Relaxed structures from a DFT study of Sb on Si's site next to Sb on Si's site in Si (Fd-3m)

They can include metastable forms and reference structures, such as a clean host or a free molecule. Learned potentials proposed many of the starting structures, and made any amorphous part.

A periodic cell (Sb2Si214), relaxed in HSE06:
216
Lattice="16.3327 0 0 0 0 16.3327 0 -16.3327 0" pbc="T T T"
Si 11.553 -15.653 0.679
Si 6.137 -15.649 0.684
Si 3.453 -12.88 0.698
Si 8.844 -12.927 0.681
Si 14.257 -12.888 0.668
Si 0.684 -10.195 0.684
Si 6.144 -10.189 0.685
Si 11.558 -10.195 0.679
Si 3.406 -7.488 0.681
Si 8.842 -7.491 0.681
Si 14.288 -7.49 0.681
Si 0.68 -4.779 0.679
Si 6.138 -4.775 0.679
Si 11.539 -4.794 0.683
Si 3.444 -2.076 0.668
Si 8.843 -2.045 0.681
Sb 0.813 -15.52 0.813
Si 14.135 -2.198 0.814
Si 4.778 -14.289 2.043
Si 10.202 -14.287 2.045
Si 2.044 -11.555 2.043
Si 7.49 -11.566 2.044
Si 4.767 -8.843 2.044
Si 10.202 -8.842 2.044
Si 15.651 -8.843 2.045
Si 2.046 -6.131 2.045
Si 7.491 -6.131 2.044
Si 12.926 -6.132 2.042
Si 10.201 -3.406 2.042
Si 7.49 -0.682 2.045
Si 12.911 -11.547 2.05
Si 4.786 -3.422 2.05
Si 15.664 -3.444 2.076
Si 12.889 -0.668 2.076
Si 15.518 -14.134 2.198
Si 2.198 -0.814 2.198
Si 8.844 -15.651 3.405
Si 14.257 -15.664 3.444
Si 6.132 -12.927 3.405
Si 11.566 -12.929 3.403
Si 3.406 -10.2 3.405
Si 8.847 -10.206 3.404
Si 14.291 -10.201 3.406
Si 0.681 -7.488 3.405
Si 6.127 -7.486 3.404
Si 11.567 -7.488 3.404
Si 3.403 -4.767 3.403
Si 8.845 -4.766 3.404
Si 14.282 -4.785 3.422
Si 0.669 -2.076 3.444
Si 11.548 -2.05 3.422
Si 6.132 -2.042 3.406
Si 3.453 -15.634 3.452
Si 0.698 -12.88 3.452
Si 2.044 -14.289 4.777
Si 7.49 -14.288 4.767
Si 12.911 -14.282 4.785
Si 4.764 -11.569 4.763
Si 10.206 -11.567 4.765
Si 15.65 -11.538 4.794
Si 2.044 -8.843 4.767
Si 7.486 -8.847 4.765
Si 12.928 -8.844 4.766
Si 4.766 -6.127 4.765
Si 10.207 -6.125 4.764
Si 15.654 -6.137 4.775
Si 2.051 -3.422 4.785
Si 7.488 -3.404 4.766
Si 12.93 -3.403 4.767
Si 4.795 -0.683 4.794
Si 10.195 -0.679 4.775
Si 15.654 -0.679 4.779
Si 11.558 -15.653 6.137
Si 0.684 -15.649 6.137
Si 6.144 -15.647 6.143
Si 3.406 -12.927 6.132
Si 8.847 -12.928 6.126
Si 14.291 -12.926 6.131
Si 0.686 -10.189 6.143
Si 6.125 -10.208 6.125
Si 11.569 -10.207 6.125
Si 3.405 -7.486 6.126
Si 8.847 -7.486 6.125
Si 14.288 -7.49 6.13
Si 0.68 -4.775 6.137
Si 6.126 -4.764 6.125
Si 11.567 -4.766 6.126
Si 3.407 -2.042 6.131
Si 8.843 -2.045 6.13
Si 14.288 -2.045 6.131
Si 4.767 -14.289 7.489
Si 10.202 -14.288 7.49
Si 15.651 -14.287 7.49
Si 2.044 -11.565 7.489
Si 7.486 -11.567 7.486
Si 12.928 -11.566 7.488
Si 4.765 -8.847 7.485
Si 10.208 -8.846 7.486
Si 15.651 -8.841 7.491
Si 2.045 -6.131 7.49
Si 7.486 -6.125 7.486
Si 12.928 -6.126 7.486
Si 4.766 -3.404 7.488
Si 10.207 -3.405 7.486
Si 15.652 -3.405 7.488
Si 2.046 -0.682 7.489
Si 7.492 -0.682 7.491
Si 12.928 -0.681 7.488
Si 3.406 -15.651 8.844
Si 8.841 -15.651 8.841
Si 14.288 -15.651 8.843
Si 0.681 -12.927 8.844
Si 6.127 -12.928 8.846
Si 11.567 -12.928 8.844
Si 3.405 -10.206 8.846
Si 8.847 -10.207 8.846
Si 14.288 -10.202 8.842
Si 0.682 -7.491 8.841
Si 6.126 -7.486 8.846
Si 11.568 -7.486 8.846
Si 3.405 -4.766 8.844
Si 8.847 -4.765 8.846
Si 14.289 -4.767 8.843
Si 0.682 -2.045 8.842
Si 6.131 -2.044 8.842
Si 11.566 -2.044 8.843
Si 2.046 -14.287 10.201
Si 7.491 -14.288 10.202
Si 12.926 -14.29 10.2
Si 4.766 -11.567 10.206
Si 10.208 -11.568 10.207
Si 15.654 -11.557 10.195
Si 2.045 -8.842 10.202
Si 7.486 -8.846 10.207
Si 12.928 -8.846 10.206
Si 4.765 -6.125 10.207
Si 10.208 -6.125 10.207
Si 15.648 -6.143 10.189
Si 2.042 -3.406 10.2
Si 7.486 -3.405 10.206
Si 12.927 -3.406 10.2
Si 4.775 -0.679 10.194
Si 10.19 -0.685 10.189
Si 15.649 -0.684 10.195
Si 11.539 -15.649 11.538
Si 14.282 -12.911 11.547
Si 0.683 -4.794 11.538
Si 3.422 -2.05 11.547
Si 0.68 -15.653 11.553
Si 6.138 -15.653 11.557
Si 3.403 -12.929 11.565
Si 8.845 -12.928 11.566
Si 0.68 -10.195 11.558
Si 6.126 -10.207 11.568
Si 11.567 -10.206 11.567
Si 3.405 -7.488 11.566
Si 8.847 -7.486 11.567
Si 14.289 -7.489 11.565
Si 6.127 -4.766 11.567
Si 11.57 -4.763 11.569
Si 8.844 -2.044 11.565
Si 14.289 -2.043 11.555
Si 4.786 -14.282 12.91
Si 10.201 -14.29 12.926
Si 15.664 -14.257 12.888
Si 7.488 -11.566 12.928
Si 12.93 -11.565 12.929
Si 2.051 -11.547 12.911
Si 4.766 -8.845 12.928
Si 10.207 -8.846 12.927
Si 15.652 -8.844 12.927
Si 2.042 -6.132 12.926
Si 7.486 -6.126 12.927
Si 12.927 -6.132 12.926
Si 15.635 -3.453 12.88
Si 4.767 -3.403 12.929
Si 10.201 -3.406 12.926
Si 2.076 -0.668 12.888
Si 7.489 -0.681 12.927
Si 12.88 -0.698 12.88
Si 14.135 -15.518 14.134
Si 0.815 -2.198 14.134
Si 3.444 -15.664 14.256
Si 8.843 -15.651 14.287
Si 0.669 -12.889 14.257
Si 6.132 -12.926 14.29
Si 11.548 -12.911 14.282
Si 3.407 -10.201 14.29
Si 8.843 -10.202 14.288
Si 14.288 -10.202 14.287
Si 0.682 -7.49 14.287
Si 6.131 -7.49 14.288
Si 11.566 -7.489 14.288
Si 3.422 -4.785 14.282
Si 8.844 -4.767 14.288
Si 14.289 -4.777 14.289
Si 6.131 -2.045 14.287
Si 11.555 -2.043 14.289
Si 2.198 -14.135 15.518
Sb 15.52 -0.813 15.519
Si 4.795 -11.538 15.649
Si 10.19 -6.143 15.647
Si 15.649 -6.137 15.648
Si 12.88 -3.452 15.634
Si 10.196 -0.684 15.648
Si 7.49 -14.287 15.651
Si 12.889 -14.257 15.664
Si 10.195 -11.558 15.653
Si 15.654 -11.553 15.653
Si 2.046 -8.843 15.651
Si 7.492 -8.841 15.65
Si 12.928 -8.844 15.651
Si 4.775 -6.138 15.653
Si 2.076 -3.444 15.664
Si 7.489 -3.405 15.651
Si 4.78 -0.679 15.653
